1. Hg₃STe₂ in C2, I replacing Te (I_Te), site fraction 1/8: mBEEF (remark: doubtful: it includes the strain energy of another functional's geometry) ΔE_sub 0.58 eV
2. Ni₄YAs₂ in P4₂/mnm: HSEsol density of states within about 0.4 eV of the Fermi energy 0.505 states/eV per atom
3. In₂MnGeO₆ in R3, Cu replacing Mn (Cu_Mn), site fraction 1/4: DFT (PBEsol) density of states within about 0.4 eV of the Fermi energy 0.268 states/eV per atom, spin polarisation in the vicinity of the Fermi level 69.27 %, M_tot per cell 13.97 μB, highest spin magnetic moment among all atomic sites 3.922 μB
4. Ge4Sb4S5Te5 in P1, Cl substituting for S (site 4 of 5), 1 in 10: SOGGA calculated occupied-unoccupied gap 0.000 eV
5. Al₃N₂P in Cmc2₁: MACE-MPA-0 (machine-learned potential) G_Hill 63.52 GPa, E_VRH 165.8 GPa, Hill-averaged Poisson ratio 0.305, HV (empirical estimate) 9.592 GPa, aggregate compressional wave velocity VP 8.838 km s⁻¹, aggregate shear-wave velocity VS 4.679 km s⁻¹
6. ReO3 in P6/mmm, (10-10) surface, 12.3 Å film: HSE12s+SOC (remark: doubtful: it includes the strain energy of another functional's geometry) γ_surf 1.21 J m⁻²
7. ordered Cs₀.₆Li₀.₄Br in Imm2, neutral native Li interstitial (Liᵢ), cell size N_atoms = 30: DFT-LDA (remark: doubtful: the moment doesn't fit the electron count, so bands are partly filled on this k-mesh) M_tot per cell 0.667 μB, highest spin magnetic moment among all atomic sites 0.041 μB
8. Ti₂Hf₃C₂N₃ in Imm2, neutral Hf vacancy (V_Hf) (site 3 of 3), vs. pure elements, 50 atoms/cell: BEEF-vdW (remark: doubtful: it includes the strain energy of another functional's geometry) ΔEf 3.99 eV
9. In₂Pt in Fm3̄m, Pb replacing Pt (Pb_Pt), site fraction 1/8: DFT-LDA density of states within about 0.4 eV of the Fermi energy 0.385 states/eV per atom
10. Ru4Ir4Co in I4/mmm, neutral Co-on-Ru antisite, 27-atom cell, from the pure elements: PET-OMat-S (machine-learned potential) ΔEf 0.23 eV
11. ordered Cd₀.₁₂₅Hg₀.₁₂₅Zn₀.₇₅Te₀.₃₇₅Se₀.₆₂₅ in Cm: HSE06 hybrid DFT calculated VBM–CBM gap 1.18 eV
12. MgAg3 in P63/mmc, (0001) surface, 4.7 Å film: r²SCAN+SOC (remark: doubtful) workfunction 4.08 eV
13. Au₄Pd₅Mg₄ in P1̄: DFT-LDA density of states within about 0.4 eV of the Fermi energy 0.345 states/eV per atom
14. ZrCu4Al in F-43m, Cd substituting for Al, 25% Cd: r2SCAN meta-GGA density of states within about 0.4 eV of the Fermi energy 0.443 states/eV per atom
15. SnSc₄N₂S in P6̄m2, neutral N vacancy (V_N), vs. pure elements, 32 atoms/cell: PET-OMAD-S (machine-learned potential) ΔEf 4.87 eV
16. KHSe₃ in P1̄: DFT (PBEsol) unit-cell parameter a 6.325 Å, b-axis length 6.420 Å, unit-cell parameter c 6.476 Å
17. CdZn6O7 in C2, neutral O vacancy (site 3 of 4), 28-atom cell, from the pure elements: vdW-DF-cx (remark: doubtful: it includes the strain energy of another functional's geometry) ΔEf 4.42 eV
18. tetragonal spinel V₂MnO₄ in I4₁/amd, Ti replacing vanadium (Ti_V), site fraction 1/8: r²SCAN+rVV10 (remark: not the ground state) spin polarisation in the vicinity of the Fermi level 90.97 %, M_tot per cell 35 μB, highest spin magnetic moment among all atomic sites 4.167 μB
19. Ga₂Pt₃Sr in P6/mmm, neutral Ga vacancy (V_Ga), vs. pure elements, 36 atoms/cell: DFT (PBEsol) ΔEf 2.12 eV
20. perovskite IrSrO₃, (001) facet, film 5.5 angstroms in thickness: SevenNet-l3i5 (machine-learned potential) γ_surf 0.80 J m⁻²
21. ordered BaSe₀.₅Te₀.₅ in R3̄m, (112̄0) facet, film 4.8 angstroms in thickness: PBEsol+D3 IP 4.19 eV
22. ordered CoSn₀.₅Ge₀.₅ in P2₁/c, (001) facet, film 10.7 angstroms in thickness: DFT (PBEsol) workfunction 4.41 eV
23. RuB in Immm: PET-OMAD-S (machine-learned potential) ΔEf -0.34 eV atom⁻¹
24. SrO₂ in Pnma: HSE06 hybrid DFT median energy of optical excitations 11.51 eV
25. ordered TaSi₁.₅Ge₀.₅ in Amm2: DFT-LDA (remark: doubtful: it includes the strain energy of another functional's geometry) energy relative to the composition-weighted average of TaGe₂ and TaSi₂ in their I4/mmm forms 14.89 meV atom⁻¹
26. SnPbSe₂ in Cmmm: HISS calculated minimum direct band gap 0.228 eV
27. Pt2AgGa in P4/mmm, Si substituting for Ga, 1 in 8: r2SCAN meta-GGA unit-cell parameter a 2.889 Å, unit-cell parameter c 7.356 Å, average bond length at the dopant site (12 nearest neighbors) 2.672 Å, relative change in mean atomic volume -0.259 %
28. Sr2AgCu3P4 in P-4m2: DFT-LDA density of states within about 0.4 eV of the Fermi energy 0.349 states/eV per atom
29. ZnGa2SnN4 in Pmm2, Pb substituting for Sn, 1 in 4: HISS (remark: doubtful) calculated widest band gap in the vicinity of the Fermi level 1.550 eV
30. Hf2S3Se in P3m1, As substituting for S (site 1 of 3), 1 in 12: r²SCAN+D3(BJ) calculated occupied-unoccupied gap 0.000 eV
31. Hf₂BiNaO₆ in R3, neutral H in an interstitial position (Hᵢ), cell size N_atoms = 40: BLYP (remark: doubtful: the run may have ended in a false, metastable or unconverged electronic or spin state) M_tot per cell 0.002 μB, highest spin magnetic moment among all atomic sites 0.001 μB
32. Ni₅Pt in P4/mmm, (101) facet, film 12.5 angstroms in thickness: MEAM (force field) γ_surf 1.75 J m⁻²